Simulation summary

Task: estimate the r2SCAN result for CuAu3Zn8 in Fmmm.
Answer: average Cu Bader charge -0.25 e, average Au Bader charge -0.84 e and average Zn Bader charge 0.34 e